First-principles data

Ba3P4 (010) surface (space group Fdd2), 13.8 Å slab
functional: r²SCAN
electron affinity: 2.18 eV

rocksalt BiLu (001) surface (space group Fm-3m), 12.4 Å slab
functional: PBEsol
remark: doubtful: it includes the strain energy of another functional's geometry
surface energy γ: 0.59 J/m2

ordered Sr0.25Ca0.75Si2 (space group C222)
functional: PBE+D3(BJ)
remark: doubtful
density of states within about 0.4 eV of the Fermi energy: 0.279 states/eV per atom

Ba2ZrTiO6 (space group Cm), neutral O vacancy (next to 1 Ti), 30-atom cell
functional: PBEsol
average outward movement of the atoms coordinating the defect site: 0.396 Å
largest displacement magnitude among host-lattice atoms: 0.397 Å

TaAlO4 (space group I41md), Si substituting for Al (Si_Al), 1 in every 6 substituted
functional: PBE
theoretical largest gap near E_F: 2.472 eV
theoretical energy of the lowest unoccupied state relative to the highest occupied state: 0.000 eV

In2SeS (space group Cm), sheet, 1 layer
functional: PBE+D3(BJ)
remark: doubtful
valence band maximum below the vacuum level: 6.13 eV

PdCo (space group P3m1), Fe substituting for Co (Fe_Co) (site 1 of 4), doped with 25% iron
functional: PBEsol
a-axis lattice constant: 2.652 Å
cell length c: 16.86 Å
average bond length at the dopant site (12 nearest neighbors): 2.640 Å
per-atom volume change ΔV/V_0: 0.923 %

ordered In0.5Ga1.5O3 (space group Cm), Si substituting for Ga (Si_Ga) (site 1 of 3), doped with 16.7% silicon
functional: PBEsol
a-axis lattice constant: 11.66 Å
unit-cell parameter b: 3.111 Å
cell length c: 6.720 Å
average bond length at the dopant site (6 nearest neighbors): 1.832 Å
per-atom volume change ΔV/V_0: -1.256 %